Crystal	Space group	Case	Method	Remark	Defect formation energy [eV]
tetragonal Cu2 Pt1 Rh1	P4/mmm	neutral vacancy on the platinum sublattice (VPt), 32-atom cell, from the pure elements	r2SCAN+SOC	doubtful: it includes the strain energy of another functional's geometry	1.6
trigonal As2 Hf3 Sb2 Zr1	P3m1	neutral vacancy on the antimony sublattice (VSb) (next to 6 Hf), 32-atom cell, from the pure elements	GGA-PBEsol	-	3.8
hexagonal La3 Sn3 Y2	P6$_3$/mcm	neutral vacancy on the lanthanum sublattice (VLa), 32-atom cell, from the pure elements	GGA-PBEsol	-	2.6
tetragonal Co1 In5 Sm1	P4/mmm	neutral vacancy on the indium sublattice (VIn) (12-fold site), 28-atom cell, from the pure elements	GGA-PBEsol	not the ground state	1.5
monoclinic Au5 Ga1 Sc6	C2/m	neutral nitrogen interstitial (N$_{i}$), 36-atom cell, from the pure elements	r2SCAN+SOC	doubtful: it includes the strain energy of another functional's geometry	-1.5
hexagonal Mo3 S6 Se2 V1	P$\bar{6}$m2	neutral antisite molybdenum on the sulfur sublattice (Mo$_{S}$) (site 2 of 3), 36-atom cell, from the pure elements	r²SCAN	doubtful: it includes the strain energy of another functional's geometry	4.9
triclinic Cu11 Y1 Zn1	P$\bar{1}$	neutral vacancy on the copper sublattice (VCu) (next to 8 Cu and 2 Zn), 26-atom cell, from the pure elements	r²SCAN	-	1.0
Pb3CdSn3Te7	P1	neutral Sn vacancy (site 2 of 3), 28-atom cell, from the pure elements	HSE	doubtful: it includes the strain energy of another functional's geometry	1.3
tetragonal Ca2 Cu2 Y1	P4/mbm	neutral vacancy on the yttrium sublattice (VY), 30-atom cell, from the pure elements	r2SCAN+D3(BJ)-ATM	-	1.1
tetragonal Co1 Nb2 Rh1	P4/mmm	neutral vacancy on the cobalt sublattice (VCo), 32-atom cell, from the pure elements	HSE	doubtful: it includes the strain energy of another functional's geometry	1.4
tetragonal Bi1 La1 Pd6	P4/mmm	neutral vacancy on the palladium sublattice (VPd) (next to 4 La and 8 Pd), 32-atom cell, from the pure elements	PET-OMAD-S (machine-learned potential)	-	0.4
tetragonal Al2 Ca1 Cu2	P4/nmm	neutral vacancy on the aluminum sublattice (VAl) (5-fold site), 30-atom cell, from the pure elements	GGA-PBEsol	-	1.3
CaYRhPd	F-43m	neutral Pd-on-Ca antisite, 32-atom cell, from the pure elements	r2SCAN+D3(BJ)	-	0.8
ZnO	R3m	neutral Zn vacancy (site 1 of 4), 32-atom cell, O-rich	r2SCAN+D3(BJ)-ATM	doubtful: it includes the strain energy of another functional's geometry	2.8
tetragonal As1 Si5 Y8	I$\bar{4}$	neutral vacancy on the yttrium sublattice (VY) (site 2 of 2), 28-atom cell, from the pure elements	r²SCAN	-	2.9
MoVS4	-	neutral S vacancy (next to 2 Mo and 1 V) in a sheet, 36-atom cell, from the pure elements	r²SCAN	-	2.4
trigonal Cl6 In1 Sb1	P312	neutral antimony interstitial (Sb$_{i}$), 24-atom cell, from the pure elements	MACE-MPA-0+D3(BJ) (machine-learned potential)	-	1.2
Sc4InGa3N8	P3m1	neutral Ga vacancy (site 2 of 3), 48-atom cell, from the pure elements	r2SCAN+D3(BJ)	doubtful: the cells may differ in a second way, such as a distortion that only some of them made, so their differences needn't come from the stated change	6.8
trigonal Pt1 S6 Zr2	P$\bar{3}$m1	neutral antisite zirconium on the platinum sublattice (ZrPt), 36-atom cell, from the pure elements	r2SCAN+rVV10	-	-3.1
tetragonal Nb2 Pd1 Zr2	I4/mmm	neutral vacancy on the palladium sublattice (VPd), 25-atom cell, from the pure elements	HSE	doubtful: it includes the strain energy of another functional's geometry	2.7
In5S7	C2/m	neutral In vacancy (site 3 of 3), 36-atom cell, S-rich	r2SCAN+SOC	doubtful: it includes the strain energy of another functional's geometry	-1.1
monoclinic As4 Ga6 N1 P1	Cm	neutral vacancy on the arsenic sublattice (VAs) (site 2 of 4), 36-atom cell, from the pure elements	r²SCAN	-	2.8
rhombohedral As1 Cu1 Ge1 Se1	R3m	neutral selenium interstitial (Se$_{i}$), 28-atom cell, from the pure elements	DFT-LDA	doubtful: it includes the strain energy of another functional's geometry	1.5
Y6Si2AsTe3	P-1	neutral Y vacancy (next to 3 Si and 3 Te), 36-atom cell, from the pure elements	r2SCAN+D3(BJ)+SOC	doubtful: it includes the strain energy of another functional's geometry	4.8
tetragonal Al2 Ga3 In3 P8	P$\bar{4}$	neutral vacancy on the aluminum sublattice (VAl) (site 2 of 2), 32-atom cell, from the pure elements	AM05	doubtful: it includes the strain energy of another functional's geometry	4.6
cubic As4 Pa3	I$\bar{4}$3d	neutral arsenic interstitial (As$_{i}$), 28-atom cell, As-rich	TM	doubtful: it includes the strain energy of another functional's geometry	1.6
tetragonal Cu4 Si3 Sr2 Zn1	P$\bar{4}$m2	neutral vacancy on the silicon sublattice (VSi) (5-fold site), 30-atom cell, from the pure elements	HSE	doubtful: it includes the strain energy of another functional's geometry	1.2
trigonal C2 Hf1 Zr1	P$\bar{3}$m1	neutral vacancy on the zirconium sublattice (VZr) (site 1 of 2), 36-atom cell, from the pure elements	GGA-PBEsol	-	9.8
rhombohedral Bi1 Gd6 O12	R$\bar{3}$	neutral copper interstitial (Cu$_{i}$), 38-atom cell, from the pure elements	r²SCAN	doubtful: the run may have ended in a false, metastable or unconverged electronic or spin state	-1.1
hexagonal S1 Se1 Sn1	P6$_3$mc	neutral vacancy on the selenium sublattice (VSe), 24-atom cell, from the pure elements	r2SCAN-L	doubtful: it includes the strain energy of another functional's geometry	1.4
orthorhombic Co1 Cr1 Mg1 S4	Imma	neutral antisite chromium on the cobalt sublattice (CrCo), 28-atom cell, from the pure elements	PET-OMat-S (machine-learned potential)	-	-1.1
orthorhombic O1 Pd1 Sc3	Cmcm	neutral vacancy on the scandium sublattice (VSc) (15-fold site), 30-atom cell, from the pure elements	r²SCAN	-	2.2